First-principles data

InGaZnO₄ (amorphous), In atom (bonded to 6 O; 3.76 Å from the defect) at an O vacancy holding one H (charge -1; as H on metal; the missing O was bonded to 1 In, 1 Ga and 1 Zn; nearest metals In at 1.8 Å, Zn at 1.9 Å, Ga at 2.1 Å, In at 2.7 Å and In at 3.5 Å)
functional: HSE06 on r²SCAN geometries
remark: such values missed their lab check, which had only other elements; a learned potential made the glass; it may ionize in a larger cell; metals trap two of the electrons, and in HSE06 such forms are almost never as stable as charge +1
¹¹⁵In quadrupole coupling C_Q (eQV_zz/h): 109 MHz